formula  space group  case  theory  remark  result
CuFe3MgAs4  P-43m, No. 215  -  r²SCAN  -  G 13 GPa; elastic modulus 37 GPa
AlB3C3  Pnma, No. 62  -  r²SCAN  -  K0 178 GPa
SrW4Ge  Pmm2  -  r²SCAN  -  crystal density 12.07 g/cc; energy relative to competing phases 67 meV/atom; cohesive energy Ec 6.43 eV per atom; total density of states (TDOS) at EF 0.45 per eV per atom
PtSnO6C  P2_1, No. 4  -  r²SCAN+rVV10  -  net magnetization 0.00 μB/atom
Ni2Sb2Se5  P6_3/mmc, No. 194  -  r²SCAN+rVV10  -  calculated smallest direct gap 0.52 eV
GaSc2FeO6  Ibca, No. 73  -  r²SCAN+U  -  net magnetization 0.00 μB/atom
NbLaBaO5  P2_1/c, No. 14  -  r²SCAN  -  volume per atom 15.3 Å3/atom
NO2  Pnma  (001) surface  r²SCAN+rVV10  perhaps lowered by a distortion  surface energy γ 0.18 J/m2
GdLa2O4  P6_3/mmc, No. 194  -  r²SCAN  -  net magnetization 0.00 μB/atom
Al2Be7CuMn2  R-3m, No. 166  -  r²SCAN  -  G 117 GPa; elastic modulus 264 GPa
Al2RuVO6  R3  -  r²SCAN+U  -  ΔHf -2.58 eV per atom
RbAlSe2O8  P-3, No. 147  -  r²SCAN  -  crystal density 3.70 g/cc; energy relative to competing phases -47 meV/atom; cohesive energy Ec 4.18 eV per atom
SnReCl6  P-31c  -  r²SCAN+rVV10  -  net magnetization 0.00 μB/atom
Al8NiCu7S16  P-4m2, No. 115  double counting: fixed, bands: pbesol, kelvin: 600  PBEsol+DMFT at 600 K with a fixed double counting  -  relative DMFT spectral weight of the magnetic ions at the poorer gap edge (taken as 0 for no gap or a gap set by a wide band) 2 %
WZrO5  P2_1/c, No. 14  -  r²SCAN+rVV10  -  volume per atom 12.1 Å3/atom
La2FeMoO6  P21/c  -  HSE06  -  ΔHf -2.67 eV per atom
RuNiW  P2_1/m, No. 11  -  r²SCAN  -  crystal density 14.34 g/cc; cohesive energy Ec 6.32 eV per atom; total density of states (TDOS) at EF 0.609 per eV per atom
Fe5Mn2  P-1, No. 2  (1-10) face  r²SCAN  -  work function φ 3.88 eV
Mn4B3N  P-6m2, No. 187  -  r²SCAN  -  K0 238 GPa
Be4Ge5Sb6Te  F-43m, No. 216  -  r²SCAN  -  K0 59 GPa
WHfO4  Pmc2_1, No. 26  -  r²SCAN+U  -  ΔHf -2.83 eV per atom
RhRu3  P6_3/mmc, No. 194  (0001) face  PBEsol  -  surface energy γ 2.49 J/m2
MnCu2GeO4  I-4, No. 82  -  r²SCAN+U  -  crystal density 5.37 g/cc; energy relative to competing phases 104 meV/atom; total density of states (TDOS) at EF 0.01 per eV per atom
CsRbSc6In6(NO2)2F40  P-1  -  r²SCAN  -  net magnetization 0.00 μB/atom